Simulation summary

Compound	Symmetry	Method	Volume [Å³ per atom]
Ta2Ti2CN	P-3m1, #164	PET-MAD-S 1.6 (machine-learned potential)	13
BaSr3Li4Sb4 (barium strontium lithium antimonide)	C2/m, #12	DFT-r2SCAN	29